Calculated properties

| crystal | symmetry | system | functional | remark | result |
|---|---|---|---|---|---|
| O2ClF | Cc | - | TASK | - | directionally averaged hole effective mass (harmonic mean) 4.320 mₑ |
| reidite (ZrSiO4) | I41/a | +1.5% biaxial strain in the (110) plane, other dimensions held | GGA-PBEsol | - | directionally averaged hole effective mass (harmonic mean) 1.578 mₑ; strain energy 6.685 meV per atom; average in-plane normal stress (+ tensile, − compressive) 7.598 GPa |
| MnTiBr₆ | R3̄ | - | r²SCAN | doubtful | directionally averaged hole effective mass (harmonic mean) 0.918 mₑ |
| sulfur | P3₂21 | +3% (112̄0) biaxial strain | DFT-LDA | doubtful: it relaxed to a cell whose proportions differ from the given one's by over 8% | directionally averaged hole effective mass (harmonic mean) 1.258 mₑ; strain energy 9.453 meV per atom; average in-plane normal stress (+ tensile, − compressive) 2.355 GPa |
| AgAlSiTe₂Se₂ | P1 | - | r²SCAN | doubtful | directionally averaged hole effective mass (harmonic mean) 1.253 mₑ |
| Na₃SeO₄F | I4/mcm | - | LAK | doubtful | directionally averaged hole effective mass (harmonic mean) 2.349 mₑ |
| Y₆UO₁₂ | R3̄ | - | PBEsol+U+D3(BJ)-ATM | doubtful | directionally averaged hole effective mass (harmonic mean) 2.368 mₑ |
| LaLuO3 | Pnma | -3.6% biaxial strain in the (100) plane, other dimensions held | GGA-PBEsol | - | directionally averaged hole effective mass (harmonic mean) 1.112 mₑ; strain energy 45.20 meV per atom; average in-plane normal stress (+ tensile, − compressive) -14.43 GPa |
| CuLuTe₂ | R3̄m | - | r²SCAN | - | directionally averaged hole effective mass (harmonic mean) 0.240 mₑ |
| p-chloranil (C₆Cl₄O₂) | - | under 4.5 GPa pressure | r2SCAN+rVV10 | - | directionally averaged hole effective mass (harmonic mean) 1.507 mₑ |
| SrCa₄MgS₆ | C2/m | - | GGA-PBEsol | - | directionally averaged hole effective mass (harmonic mean) 0.481 mₑ; median photon energy hν for optical transitions 6.163 eV |
| Sr₂AuAsO₆ | C2/m | -1.5% (010) biaxial strain | mBJ | - | directionally averaged hole effective mass (harmonic mean) 2.958 mₑ |
| cesium hexafluorobromate | R3̄m | [0001] axis strained uniaxially by +1.5% | GGA-PBEsol | doubtful | directionally averaged hole effective mass (harmonic mean) 6.207 mₑ |
| ordered In₀.₆₂₅Ga₀.₃₇₅Se | Pm | cell parameters taken from In₅Ga₃S₈ | GGA-PBEsol | doubtful | directionally averaged hole effective mass (harmonic mean) 0.625 mₑ |
| SnCd₃S₄ | Pm | - | GGA-PBEsol | - | directionally averaged hole effective mass (harmonic mean) 0.840 mₑ; arithmetic mean of the Voigt and Reuss shear moduli 9.31 GPa; Young's modulus (Voigt–Reuss–Hill average) 26.03 GPa; median photon energy hν for optical transitions 4.442 eV; ν_H 0.398 |
| BeNa₂F₄ | I4̄2m | - | TASK | - | directionally averaged hole effective mass (harmonic mean) 4.572 mₑ |
| ScAl₃B₂N₆ | P3m1 | under 10 GPa pressure | r²SCAN | - | directionally averaged hole effective mass (harmonic mean) 0.952 mₑ |
| Mg2CdHg2Te5 | C2221 | - | GGA-PBEsol | - | directionally averaged hole effective mass (harmonic mean) 0.160 mₑ; ΔE relative to the C222 configuration -0.004 meV per atom |
| CBr3F3Ge | C2/m | at 2 GPa | rVV10 | - | directionally averaged hole effective mass (harmonic mean) 1.617 mₑ |
| WMo3Se8 | P-6m2 | -3% biaxial strain in the (0001) plane, other dimensions held | r²SCAN | - | directionally averaged hole effective mass (harmonic mean) 0.711 mₑ |
| n = 2 Ruddlesden–Popper Ba₃Hf₂S₇ | - | shear strain of +1.2% between the [110] and [001] directions | MS1 | - | directionally averaged hole effective mass (harmonic mean) 0.834 mₑ |
| InHF2 | P63/mmc | - | r²SCAN | - | directionally averaged hole effective mass (harmonic mean) 2.039 mₑ; arithmetic mean of the Voigt and Reuss shear moduli 1.44 GPa; Young's modulus (Voigt–Reuss–Hill average) 4.23 GPa; elastic stiffness c11 29.49 GPa; elastic stiffness c12 24.39 GPa |
| C₁₂H₁₂N₂Se₂ | P1̄ | - | rVV10 | doubtful | directionally averaged hole effective mass (harmonic mean) 1.816 mₑ |
| YBO₂Se | Cmc2₁ | [010] axis strained uniaxially by +2.4% | GGA-PBEsol | doubtful | directionally averaged hole effective mass (harmonic mean) 0.658 mₑ |
| LaTaO4 | Pbca | -1.2% biaxial strain in the (001) plane | r2SCAN+SOC | - | directionally averaged hole effective mass (harmonic mean) 0.899 mₑ; strain energy 4.163 meV per atom; average in-plane normal stress (+ tensile, − compressive) -4.166 GPa |
| C7H3IN4 | P21 | at 4.5 GPa | rVV10 | - | directionally averaged hole effective mass (harmonic mean) 0.887 mₑ |
| LaAlS₃ | R3̄c | - | GGA-PBEsol | - | directionally averaged hole effective mass (harmonic mean) 0.454 mₑ |
| Rb₂Pt₃S₄ | Fmmm | -1% (001) biaxial strain | GGA-PBEsol | - | directionally averaged hole effective mass (harmonic mean) 1.068 mₑ; strain energy 1.523 meV per atom; average in-plane normal stress (+ tensile, − compressive) -0.941 GPa |
| tetragonal strontium stannate | - | -3% (001) biaxial strain | GGA-PBEsol | doubtful | directionally averaged hole effective mass (harmonic mean) 1.687 mₑ |
| SnCdSeTe | P6₃mc | - | GLLB-SC | - | directionally averaged hole effective mass (harmonic mean) 0.312 mₑ |
| PdTe₂Br₆ | P1̄ | - | rSCAN | doubtful | directionally averaged hole effective mass (harmonic mean) 1.754 mₑ |
| Mg₂SiS₄ | P3̄m1 | [112̄0] axis strained uniaxially by +1% | GGA-PBEsol | - | directionally averaged hole effective mass (harmonic mean) 2.169 mₑ; strain energy 0.325 meV per atom; σ (uniaxial, tension positive) 0.551 GPa |